Computed values

With HSE06 hybrid DFT, we obtain for Ba2BeSiO2N2 (No. 53) a calculated Eg (direct) of 4.38 eV.
With r2SCAN meta-GGA, we obtain for RbNa11Rh6F36 (No. 143) a volume per atom of 13.2 Å^3/atom.
With the study of a defect (r2SCAN+rVV10, against HSE06's band edges, with one trapped carrier's self-interaction removed), we obtain for Be on Al's site in KBaAlTe3 (Pnma) a dopant E_form (mid-gap Fermi level) of 0.32 eV.
Calculations on LiBiZn7Sn3O16 (No. 3) with HSE06 hybrid DFT yield a calculated Eg (direct) of 2.50 eV.
With the study of a defect (r2SCAN, against HSE06's band edges, with one trapped carrier's self-interaction removed), we obtain for a Li-on-Be substitution (Li(Be)) in MgBeTe2 (No. 33) a defect formation energy at mid-gap under the most favorable growth conditions of -0.28 eV.
Calculations on BaIrO2 (110) (No. 63) with BEEF-vdW, on RPBE's structures yield an O adsorption energy (BEEF-vdW) of 1.28 eV, an adsorption energy ΔE_ads of CO calculated with the BEEF-vdW functional of -1.06 eV and a difference in adsorption energies (O minus CO) at the BEEF-vdW level of 2.33 eV.
With r2SCAN+U, we obtain for Rh2Mo3O12 (01-12) (No. 148) (on: cation) an energy of adsorption of H2O at a metal or metalloid ion site of -1.74 eV, an energy of adsorption of NH3 at a metal or metalloid ion site of -2.37 eV and a cation-site adsorption energy of H2O relative to that of NH3 of 0.63 eV.
With r2SCAN meta-GGA, we obtain for MnFeCo2 (210) (No. 123) a surface energy of 2.66 J m⁻².